Calculated properties

compound & case & theory & remark & result \\
\hline
Si(100)-(2×1), with one Cl on each dimer atom & one impact of a neutral 25 eV Cl atom, incident along the normal, on a line that passes 1.91 Å from Si 1.2 Å below the top and 0.14 Å from Si 2.5 Å below the top, slab at 0 K & r²SCAN molecular dynamics & the slab is thin for this impact; one trajectory, not a mean & final kinetic energy E$_{k}$ of the atoms left behind after a 563 fs simulation 3.25 eV; potential-energy increase ΔE$_{p}$ in the final frame, at 563 fs 7.46 eV; dissipated energy E$_{diss}$ from damping that mimics the surrounding solid (end of run, 563 fs) 14.13 eV \\
CH$_{3}$-functionalized amorphous SiO$_{2}$ (4.1 Si-CH$_{3}$ per nm²) & one impact of a neutral 15 eV Ar atom, normal incidence, aimed 0.1 Å from the highest Si atom, on a line passing 1.28 Å from H 1.7 Å above the top and 1.40 Å from C 0.8 Å above the top, slab at 0 K & r²SCAN molecular dynamics & the total energy wasn't well conserved; the error in the total energy is over a tenth of the energy lost; one trajectory, not a mean; a learned potential made the glass & final kinetic energy E$_{k}$ of the atoms left behind after a 557 fs simulation 2.55 eV; potential-energy increase ΔE$_{p}$ in the final frame, at 557 fs 3.13 eV; dissipated energy E$_{diss}$ from damping that mimics the surrounding solid (end of run, 557 fs) 8.07 eV \\
MgO(100) surface without adsorbates & one impact of a neutral 50 eV Ar atom, perpendicular impact 0.1 Å from the topmost atom (O), trajectory 0.09 Å from O at the top and 0.10 Å from Mg at −2.1 Å relative to the top, substrate T = 0 K & r²SCAN molecular dynamics & one trajectory, not a mean & final kinetic energy E$_{k}$ of the atoms left behind after a 380 fs simulation 11.45 eV; potential-energy increase ΔE$_{p}$ in the final frame, at 380 fs 12.36 eV; dissipated energy E$_{diss}$ from damping that mimics the surrounding solid (end of run, 380 fs) 21.77 eV \\
bare amorphous Al2O3 & one impact of a neutral 50 eV Ar atom, incident along the normal, on a line that passes 0.83 Å from O 1.5 Å below the top and 1.21 Å from Al 1.9 Å below the top, slab at 0 K & r²SCAN molecular dynamics & one trajectory, not a mean; a learned potential made the glass & final kinetic energy E$_{k}$ of the atoms left behind after a 307 fs simulation 12.49 eV; potential-energy increase ΔE$_{p}$ in the final frame, at 307 fs 18.44 eV; dissipated energy E$_{diss}$ from damping that mimics the surrounding solid (end of run, 307 fs) 19.47 eV \\
adsorbate-free Cu(111) & one impact of a neutral 25 eV O atom, 0 K slab, normal-incidence trajectory whose line lies 0.71 Å and 1.90 Å from two Cu atoms at the top & r²SCAN molecular dynamics & the total energy wasn't well conserved; one trajectory, not a mean & final kinetic energy E$_{k}$ of the atoms left behind after a 526 fs simulation 3.29 eV; potential-energy increase ΔE$_{p}$ in the final frame, at 526 fs 3.49 eV; dissipated energy E$_{diss}$ from damping that mimics the surrounding solid (end of run, 526 fs) 8.04 eV \\
free-standing single-layer graphene & one impact of a neutral 50 eV Ar atom, 0 K slab, normal-incidence trajectory whose line lies 0.76 Å and 0.86 Å from two C atoms at the top & r²SCAN molecular dynamics & one trajectory, not a mean & final kinetic energy E$_{k}$ of the atoms left behind after a 269 fs simulation 12.29 eV; potential-energy increase ΔE$_{p}$ in the final frame, at 269 fs 22.08 eV; dissipated energy E$_{diss}$ from damping that mimics the surrounding solid (end of run, 269 fs) 6.83 eV \\
hydroxylated monoclinic HfO2(001), with 7.6 bridging OH per nm², after adding 7.6 HF per nm² & one impact of a neutral 50 eV Ar atom, incident along the normal, aimed at a point 0.1 Å from the highest Hf atom, on a line that passes 0.70 Å from F at the top and 1.99 Å from H at the top, slab at 0 K & r²SCAN molecular dynamics & the total energy wasn't well conserved; an atom too slow to escape was removed all the same; one trajectory, not a mean & final kinetic energy E$_{k}$ of the atoms left behind after a 386 fs simulation 10.05 eV; potential-energy increase ΔE$_{p}$ in the final frame, at 386 fs 17.36 eV; dissipated energy E$_{diss}$ from damping that mimics the surrounding solid (end of run, 386 fs) 11.67 eV \\
adsorbate-free Ru(0001) & one impact of a neutral 35 eV Ar atom, normally incident on a substrate at 0 K, aimed 0.1 Å off the outermost ruthenium atom, along a line 0.10 Å from top-layer ruthenium and 1.48 Å from ruthenium 2.0 Å beneath the top & r²SCAN molecular dynamics & one trajectory, not a mean & final kinetic energy E$_{k}$ of the atoms left behind after a 662 fs simulation 3.81 eV; potential-energy increase ΔE$_{p}$ in the final frame, at 662 fs 8.69 eV; dissipated energy E$_{diss}$ from damping that mimics the surrounding solid (end of run, 662 fs) 13.36 eV \\